First-principles data

With r2SCAN+rVV10, we obtain for Cu(111) on V-ended SrVO3(001) (cubic perovskite structure) a work of separation of 1.31 J/m², a work of adhesion (at most twice the metal's surface energy) of 1.31 J/m², a contact angle of 107 degrees and a spacing of 2.16 Å.
With r2SCAN+rVV10, we obtain for cubic ScNiSb(110) covered by cubic Co(110) a shortest distance across of 2.51 Å and an interface dipole of 0.69 eV.
Calculations on P63/mmc La(0001) on P21/c HfO2(10-1) with r2SCAN+rVV10 with HSE06 band edges (remark: this method failed a lab check: a barrier's change between two metals on one substrate) yield an electron barrier of 1.08 eV and a hole barrier of 4.58 eV.
Calculations on Pbcn MgNb2O6(100) on Fd-3m ZnGa2O4(111) with r2SCAN+rVV10 with HSE06 band edges yield a valence offset (film less substrate) of -1.63 eV and a conduction offset (film less substrate) of -0.86 eV.